First-principles data

V_O near the a-Al2O3/a-SiO2 interface, interface 1, depth 2.6 Å into a-Al2O3, 3 aluminum neighbors / HSE06 (remark: one site in one model; one charge is only metastable; the glass itself may hold the carrier; not converged with the cell's size; this method missed its lab check) / transition level above valence band of amorphous Al2O3 (0/-2) 5.45 eV / transition level below conduction band of amorphous Al2O3 (0/-2) -0.02 eV / transition level above valence band of amorphous SiO2 (0/-2) 5.97 eV / transition level below conduction band of amorphous SiO2 (0/-2) 1.50 eV